First-principles data

1. Zn2Mg2SiGeS8 [C2/m, monoclinic], In_{Zn}, 1 in 4: DFT-r2SCAN cell length a 12.62 Å, lattice constant b 7.298 Å, c 7.242 Å, mean dopant–neighbour distance over the 6 closest atoms 2.586 Å, ΔV/V (per-atom volumes) 2.267 %
2. GeHfO4 [P63mc]: DFT-r2SCAN cell length a 5.982 Å, c 9.750 Å
3. NiRu2 [P-3m1, trigonal]: DFT-PBEsol cell length a 2.628 Å, c 6.299 Å, mass per unit volume 11.50 g/cm^3, nearest-neighbor distance averaged over all atoms 2.590 Å, shortest interatomic contact 2.590 Å
4. zirconium cobalt trihydride [Cmcm, orthorhombic], Ni_{Co}, 12.5% Ni: DFT-PBEsol cell length a 3.506 Å, lattice constant b 10.30 Å, c 4.232 Å, mean dopant–neighbour distance over the 4 closest atoms 1.732 Å, ΔV/V (per-atom volumes) 0.156 %
5. AlScN2 [P4/mmm, tetragonal]: DFT-r2SCAN cell length a 3.045 Å, c 4.319 Å, mass per unit volume 4.146 g/cm^3, nearest-neighbor distance averaged over all atoms 2.153 Å, shortest interatomic contact 2.153 Å
6. zincblende cadmium(II) selenide [F-43m, cubic], Te_{Se}, 1 in 16: DFT (LDA) cell length a 6.022 Å, mean dopant–neighbour distance over the 4 closest atoms 2.733 Å, ΔV/V (per-atom volumes) 1.188 %
7. SnZn2GeN4 [Pc, monoclinic], C_{N} (site 3 of 4), 12.5% C: DFT-PBE cell length a 5.448 Å, lattice constant b 6.687 Å, c 5.692 Å, mean dopant–neighbour distance over the 4 closest atoms 2.066 Å, ΔV/V (per-atom volumes) 1.027 %
8. InZr2C MAX phase: DFT-r2SCAN cell length a 3.364 Å, c 15.04 Å; vs expt.: a = 3.34, c = 14.91 Å (MAX phase)
9. MoTaSe2Te2 [P-6m2, hexagonal], Cl_{Te}, 1 in 8: rev-vdW-DF2 cell length a 3.464 Å, c 13.26 Å, mean dopant–neighbour distance over the 3 closest atoms 2.476 Å, ΔV/V (per-atom volumes) -2.571 %
10. Ti4VCN4 [Immm]: DFT-PBEsol cell length a 2.964 Å, lattice constant b 4.183 Å, c 14.86 Å, mass per unit volume 5.597 g/cm^3, nearest-neighbor distance averaged over all atoms 2.088 Å, shortest interatomic contact 2.084 Å
11. CsHClF [Ima2, orthorhombic]: DFT-PBEsol cell length a 8.366 Å, lattice constant b 6.862 Å, c 6.771 Å
12. Al6TaTi [Cmmm, orthorhombic], Mo_{Ta}, 1 in 4: DFT-r2SCAN cell length a 5.399 Å, lattice constant b 8.515 Å, c 5.396 Å, mean dopant–neighbour distance over the 12 closest atoms 2.793 Å, ΔV/V (per-atom volumes) -0.819 %
13. fcc copper: DFT-PBE cell length a 3.634 Å, mass per unit volume 8.792 g/cm^3, nearest-neighbor distance averaged over all atoms 2.570 Å, shortest interatomic contact 2.570 Å; vs expt.: a = 3.608 Å (fcc, polycrystal, electrodeposited, 99.8% pure), density 8.96 g/cm³ (fc cubic, 293 K)
14. lithium zinc orthogermanate [C2/m, monoclinic]: DFT-PBEsol cell length a 9.754 Å, lattice constant b 2.910 Å, c 5.139 Å, mass per unit volume 5.016 g/cm^3, nearest-neighbor distance averaged over all atoms 1.969 Å, cell angle beta (conventional cell) 101.4 °
15. DyNiSb [F-43m], Hf substituting for Dy, 25% Hf: DFT-PBEsol cell length a 6.216 Å, mean dopant–neighbour distance over the 4 closest atoms 2.568 Å, ΔV/V (per-atom volumes) -2.369 %
16. B3N2P [Cm, monoclinic]: DFT-PBEsol cell length a 10.18 Å, lattice constant b 2.760 Å, c 6.764 Å
17. GeSiN2O [P21, monoclinic]: DFT-PBEsol cell length a 5.372 Å, lattice constant b 4.987 Å, c 5.389 Å
18. zirconium titanate [Pmma, orthorhombic], Nb_{Ti}, 1 in 8: DFT-PBEsol cell length a 3.905 Å, lattice constant b 3.892 Å, c 10.14 Å, mean dopant–neighbour distance over the 6 closest atoms 1.990 Å, ΔV/V (per-atom volumes) 0.826 %
19. Sc3HfN4 [Pm-3m, cubic], O_{N} (next to 2 Hf and 4 Sc), 1 in 16: DFT-PBE cell length a 4.511 Å, mean dopant–neighbour distance over the 6 closest atoms 2.305 Å, ΔV/V (per-atom volumes) -0.069 %
20. Y2TaNbO8 [C2], N substituting for O (site 2 of 4), 6.25% N: DFT-PBE cell length a 7.057 Å, lattice constant b 11.10 Å, c 5.079 Å, average distance from the dopant atom to the nearest neighboring atom 1.975 Å, ΔV/V (per-atom volumes) 0.595 %
21. SnPd2Li [Fm-3m, cubic], Pt_{Pd}, 1 in 16: DFT-PBE cell length a 6.351 Å, mean dopant–neighbour distance over the 8 closest atoms 2.744 Å, ΔV/V (per-atom volumes) 0.019 %
22. Mg3S2Se [P3m1, trigonal], Ag_{Mg} (next to 3 S and 1 Se), 1 in 12: DFT-PBEsol cell length a 4.037 Å, c 10.06 Å, mean dopant–neighbour distance over the 4 closest atoms 2.519 Å, ΔV/V (per-atom volumes) -0.062 %
23. GeScSbS4 [F222, orthorhombic]: DFT-PBEsol cell length a 7.514 Å, lattice constant b 7.517 Å, c 10.55 Å, mass per unit volume 4.098 g/cm^3, nearest-neighbor distance averaged over all atoms 2.603 Å, average distance from Ge to its 6 nearest neighbors 2.686 Å
24. Ag3SbSe3 [R3c, rhombohedral], Ge_{Sb}, 1 in 4: DFT-PBE cell length a 11.36 Å, c 9.563 Å, mean dopant–neighbour distance over the 3 closest atoms 2.557 Å, ΔV/V (per-atom volumes) -2.090 %